DFT results

We ran HSE06 on r2SCAN+rVV10 geometries on (Al, Sb) co-doped rutile TiO2 with 1 Al and 1 Sb on Ti sites in 8 formula units (lowest arrangement found, stress-free, space group Imm2) (remark: not checked against measurements) and found that its calculated band gap is 3.49 eV. When ZnBr2 (I4_1/acd, #142) is calculated with RPBE//rev-vdW-DF2 (remark: on a k-mesh that can miss the band edges), the calculated band gap is 3.32 eV. We ran LDA on rutile TiO2 with 5 Zr for Ti in 8 formula units (one quasi-random cell, stress-free, space group Imm2) (remark: not checked against measurements) and found that its calculated band gap is 2.52 eV. When Ce-substituted Pca2₁ Hf0.5Zr0.5O2, 3.12% of cation sites (stress-free, one quasi-random Zr16Hf15CeO64 cell) is calculated with LDA (remark: not checked against measurements), the calculated band gap (counting any defect levels) is 2.19 eV. When Zn/Mo co-doped zinc-blende GaN (12.5% Zn and 4.17% Mo, as fractions of cation sites) (stress-free, one quasi-random Ga40Zn6Mo2N48 cell) is calculated with r²SCAN (remark: the same calculation in HSE06 missed its lab check), the calculated band gap (counting any defect levels) is 0.62 eV. When P42/nmc tetragonal ZrO2, Sr on 6.25% of cation sites, compensating O vacancies on 3.12% of O sites (clamped to the polar phase's (001) plane at 0% biaxial strain, in its own lowest orientation, one quasi-random Zr30Sr2O62 cell) is calculated with PBEsol (remark: not checked against measurements; the tetragonal cell is distorted, and is tetragonal only on average), the calculated band gap (counting any defect levels) is 3.89 eV. When Ti-substituted HfO2 with the tetragonal P42/nmc structure and an Ti cation fraction of 6.25% (clamped to the polar phase's (111) plane at +3% biaxial strain, in its own lowest orientation, one quasi-random Hf30Ti2O64 cell) is calculated with HSE06 on r2SCAN+rVV10 geometries (remark: not checked against measurements; the tetragonal cell is distorted, and is tetragonal only on average), the calculated band gap (counting any defect levels) is 4.95 eV. When orthorhombic ZrO2 (space group Pbca, antipolar) (stress-free) is calculated with r2SCAN+rVV10, the calculated band gap is 4.37 eV. When rutile TiO2 with 1 Hf for Ti in 8 formula units ((110) film clamped to the lattice of MoO2, space group Cm) is calculated with DD-PBE0 on r2SCAN+rVV10 geometries (remark: not checked against measurements; for one orientation of the dopants), the calculated band gap is 3.52 eV. When planar-constrained hexagonal h-Ga0.75Sc0.25N with 50% of the cations replaced by Al (stress-free, one quasi-random Al24Sc12Ga12N48 cell) is calculated with r2SCAN+rVV10 (remark: the same calculation in HSE06 missed its lab check), the calculated band gap (counting any defect levels) is 2.43 eV. We ran HSE06 on Li and P co-doped wurtzite GaN (12.5% and 12.5% of cation sites, respectively) (stress-free, one quasi-random Ga36Li6P6N48 cell) (remark: this method missed its lab check) and found that its calculated band gap (counting any defect levels) is 2.33 eV. When tetragonal (P42/nmc) HfO2 with Sc on 6.25% of the cation sites and compensating vacancies on 1.56% of the O sites (clamped to the polar phase's (001) plane at 0% biaxial strain, in its own lowest orientation, one quasi-random Hf30Sc2O63 cell) is calculated with HSE06 on r2SCAN+rVV10 geometries (remark: not checked against measurements; the tetragonal cell is distorted, and is tetragonal only on average), the calculated band gap (counting any defect levels) is 5.68 eV. When Mg and Ti co-doped wurtzite AlN (8.33% and 8.33% of cation sites, respectively) (stress-free, one quasi-random Al40Mg4Ti4N48 cell) is calculated with r²SCAN (remark: the same calculation in HSE06 missed its lab check), the calculated band gap (counting any defect levels) is 2.28 eV. We ran HSE06 on r2SCAN+rVV10 geometries on Y/Ce co-doped o-HfO2 (nonpolar Pbcn, 6.25 cation% Y, 3.12 cation% Ce, 1.56% of O sites vacant for charge compensation) (stress-free, one quasi-random Hf29Y2CeO63 cell) (remark: not checked against measurements) and found that its calculated band gap (counting any defect levels) is 4.04 eV. When Mg/Hf co-doped zinc-blende GaN (16.7% Mg and 16.7% Hf, as fractions of cation sites) (stress-free, one quasi-random Ga32Mg8Hf8N48 cell) is calculated with r²SCAN (remark: the same calculation in HSE06 missed its lab check), the calculated band gap (counting any defect levels) is 2.30 eV. When monoclinic (P21/c) HfO2 with Sn on 3.12% of the cation sites and uncompensated vacancies on 3.12% of the O sites (stress-free, one quasi-random Hf31SnO62 cell) is calculated with HSE06 on r2SCAN+rVV10 geometries (remark: not checked against measurements), the calculated band gap (counting any defect levels) is 2.65 eV.